Simulation summary

## ordered In$_{0.25}$Ga$_{0.75}$As (No. 160)
GFN1-xTB (tight binding) results
volume: 24.3 Å³/atom

## LaIrGa5 (P4/mmm)
GAM results
remark: without LO-TO splitting
highest zone-center phonon frequency: 228 cm-1

## CsSrAs (No. 129)
GGA-PBEsol results
formation energy: -0.81 eV/atom

## Li$_4$CaP$_2$ (No. 166)
optB88-vdW results
calculated band gap: 1.13 eV